HISS predicts that an arsenic dangling bond backed by two Ga atoms and one As atom, near an Al2O3/GaAs(001) (As-terminated) interface (1.2 Å into the GaAs from interface 1, the upper As-terminated (001) face of GaAs against Al2O3, total charge -1, reaction: As-H + H in a bond of the channel → bare As + H2) (remark: one path at one site in one model; the bonds that change differ from those named; not checked against measurements) has an energy of the initial state relative to the neutral dangling bond alone, H2 in the gas and an electron at the conduction edge of GaAs of -1.58 eV and an energy of the final state relative to the neutral dangling bond alone, H2 in the gas and an electron at the conduction edge of GaAs of -1.37 eV.